Task: estimate the DFT (r2SCAN) result for a neutral Fe-on-Co antisite defect (Fe$_{\mathrm{Co}}$) (next to 12 Co) in FeCo$_7$ (space group Fm-3m, No. 225) (in the iron-rich limit, using a cell of 32 atoms).
Answer: ΔE$_f$ 0.00 eV

Task: estimate the r²SCAN+SOC result for substitutional Pb on the Al site (Pb$_{\mathrm{Al}}$) in TaFe$_2$Al (space group P4/mmm, No. 123) (site fraction 1/8) (remark: doubtful: it includes the strain energy of another functional's geometry).
Answer: energy of substitution 3.63 eV

Q: What does DFT-PBEsol give for W$_8$Ru$_6$CoNi (space group Cmmm, No. 65)?
A: The formation energy from the elements is 0.04 eV/atom.

Task: estimate the MS-PBEl result for substitutional Ag on the Au site (Ag$_{\mathrm{Au}}$) in AuAl (space group Pnma, No. 62) (6.25% Ag doping) (remark: doubtful: the cells may differ in a second way, such as a distortion that only some of them made, so their differences needn't come from the stated change).
Answer: electronic density of states near the Fermi level (within about 0.4 eV) 0.231 states/eV per atom

Q: What does DFT (LDA) give for the (1 1 0) face of V$_4$CrMn (space group P4/mmm, No. 123) (8.1 Å thick film) (remark: doubtful: it includes the strain energy of another functional's geometry)?
A: The γ$_{surf}$ is 3.36 J/m^2.

Q: What does r²SCAN+D3(BJ)-ATM give for the (0 1 0) face of La$_2$ScTiO$_6$ (space group P2$_1$/c, No. 14) (8.5 Å thick film)?
A: The highest spin moment of any atom is 0.668 Bohr magnetons.

Q: What does hybrid DFT (HSE06) give for Cs$_3$TaO$_4$ (space group I-42m, No. 121)?
A: The calculated bandgap is 4.46 eV.

Task: estimate the AM05 result for a neutral Bi vacancy (V$_{\mathrm{Bi}}$) in Sr$_2$HgPBi (space group P2$_1$/m, No. 11) (30-atom supercell, referenced to the pure elements) (remark: doubtful: it includes the strain energy of another functional's geometry).
Answer: ΔE$_f$ 2.14 eV